Simulation summary

tetragonal CuGa3As2Se2 [P-4m2], electrons in the conduction band
functional: r²SCAN+SOC
remark: The undoped crystal's own electrons and holes change the coefficient by 10 μV/K or more up to 10¹⁸ per cm³ at 600 K and up to 10¹⁹ at 900 K, and the second set's often at heavier doping and lower temperature too. Those values hang on the gap, and on giving electrons and holes the same relaxation time. r2SCAN usually makes a gap too narrow. HSE06 gives these bands a gap of 0.91 eV
Seebeck coefficient at 900 K and a carrier concentration of 1e+18 cm⁻³: -155 uV/K
Seebeck coefficient at 900 K and a carrier concentration of 1e+19 cm⁻³: -168 uV/K
Seebeck coefficient at 900 K and a carrier concentration of 1e+20 cm⁻³: -131 uV/K

SrY2Si3O10 [P-1], holes
functional: r²SCAN+SOC
remark: The holes are so heavy that they may hop rather than move in bands, which the calculation assumes
Seebeck coefficient at 900 K and a carrier concentration of 1e+18 cm⁻³: 821 uV/K
Seebeck coefficient at 900 K and a carrier concentration of 1e+19 cm⁻³: 623 uV/K
Seebeck coefficient at 900 K and a carrier concentration of 1e+20 cm⁻³: 424 uV/K
Seebeck coefficient at 900 K and a carrier concentration of 1e+21 cm⁻³: 228 uV/K

SrGeWO6 [P312], electrons
functional: r²SCAN+SOC
Seebeck coefficient at 900 K and a carrier concentration of 1e+18 cm⁻³: -660 uV/K
Seebeck coefficient at 900 K and a carrier concentration of 1e+19 cm⁻³: -462 uV/K
Seebeck coefficient at 900 K and a carrier concentration of 1e+20 cm⁻³: -268 uV/K
Seebeck coefficient at 900 K and a carrier concentration of 1e+21 cm⁻³: -94 uV/K

SrAl2O4 [C2], electrons
functional: r²SCAN+SOC
Seebeck coefficient at 900 K and a carrier concentration of 1e+18 cm⁻³: -531 uV/K
Seebeck coefficient at 900 K and a carrier concentration of 1e+19 cm⁻³: -335 uV/K
Seebeck coefficient at 900 K and a carrier concentration of 1e+20 cm⁻³: -154 uV/K

rhombohedral Ga3AlO6 [R-3], electrons in the conduction band
functional: HSE06+SOC
Seebeck coefficient at 900 K and a carrier concentration of 1e+18 cm⁻³: -481 uV/K
Seebeck coefficient at 900 K and a carrier concentration of 1e+19 cm⁻³: -286 uV/K
Seebeck coefficient at 900 K and a carrier concentration of 1e+20 cm⁻³: -116 uV/K

monoclinic cobalt diantimonide, free holes
functional: r²SCAN+SOC
remark: The undoped crystal's own electrons and holes change the coefficient by 10 μV/K or more up to 10²⁰ per cm³ at 300 K, up to 10²⁰ at 600 K and up to 10²¹ at 900 K, and the second set's often at heavier doping and lower temperature too. Those values, of which some even have their sign reversed, hang on the overlap, and on giving electrons and holes the same relaxation time. HSE06 gives these bands no gap
Seebeck coefficient at 900 K and a carrier concentration of 1e+18 cm⁻³: -8 uV/K
Seebeck coefficient at 900 K and a carrier concentration of 1e+19 cm⁻³: -7 uV/K
Seebeck coefficient at 900 K and a carrier concentration of 1e+20 cm⁻³: 6 uV/K
Seebeck coefficient at 900 K and a carrier concentration of 1e+21 cm⁻³: 57 uV/K

tetragonal Ag2InGaS4 [I-4], electrons in the conduction band
functional: r²SCAN+SOC
Seebeck coefficient at 900 K and a carrier concentration of 1e+18 cm⁻³: -413 uV/K
Seebeck coefficient at 900 K and a carrier concentration of 1e+19 cm⁻³: -224 uV/K
Seebeck coefficient at 900 K and a carrier concentration of 1e+20 cm⁻³: -83 uV/K

cubic LiTaO3 (lithium tantalate) [P213], electrons in the conduction band
functional: r²SCAN+SOC
Seebeck coefficient at 900 K and a carrier concentration of 1e+18 cm⁻³: -831 uV/K
Seebeck coefficient at 900 K and a carrier concentration of 1e+19 cm⁻³: -632 uV/K
Seebeck coefficient at 900 K and a carrier concentration of 1e+20 cm⁻³: -434 uV/K
Seebeck coefficient at 900 K and a carrier concentration of 1e+21 cm⁻³: -238 uV/K

As2S5 [Fdd2], electrons
functional: r²SCAN+SOC
Seebeck coefficient at 900 K and a carrier concentration of 1e+18 cm⁻³: -709 uV/K
Seebeck coefficient at 900 K and a carrier concentration of 1e+19 cm⁻³: -511 uV/K
Seebeck coefficient at 900 K and a carrier concentration of 1e+20 cm⁻³: -314 uV/K
Seebeck coefficient at 900 K and a carrier concentration of 1e+21 cm⁻³: -126 uV/K

BiInS2 [R-3m], holes
functional: HSE06+SOC
Seebeck coefficient at 900 K and a carrier concentration of 1e+18 cm⁻³: -5 uV/K
Seebeck coefficient at 900 K and a carrier concentration of 1e+19 cm⁻³: -5 uV/K
Seebeck coefficient at 900 K and a carrier concentration of 1e+20 cm⁻³: -5 uV/K
Seebeck coefficient at 900 K and a carrier concentration of 1e+21 cm⁻³: -6 uV/K

orthorhombic CaIn2O4 (calcium indate) [Cmcm], free holes
functional: r²SCAN+SOC
Seebeck coefficient at 900 K and a carrier concentration of 1e+18 cm⁻³: 853 uV/K
Seebeck coefficient at 900 K and a carrier concentration of 1e+19 cm⁻³: 655 uV/K
Seebeck coefficient at 900 K and a carrier concentration of 1e+20 cm⁻³: 456 uV/K
Seebeck coefficient at 900 K and a carrier concentration of 1e+21 cm⁻³: 259 uV/K

tetragonal BeSnSb2 [I-42d], free holes
functional: HSE06+SOC
Seebeck coefficient at 900 K and a carrier concentration of 1e+18 cm⁻³: 58 uV/K
Seebeck coefficient at 900 K and a carrier concentration of 1e+19 cm⁻³: 260 uV/K
Seebeck coefficient at 900 K and a carrier concentration of 1e+20 cm⁻³: 173 uV/K